ZrWMoN2 (zirconium tungsten molybdenum nitride) (Cc, #9); DFT-r2SCAN; resistivity at 300 K 57 μΩ cm
Ti2Pt2NiCuAl2 (P-4m2), -3% uniaxial strain along [001]; DFT-r2SCAN; density of states within about 0.2 eV of the Fermi level 0.593 states/eV per atom; energy relative to the unstrained cell 1.814 meV/atom; uniaxial stress, positive in tension -1.349 GPa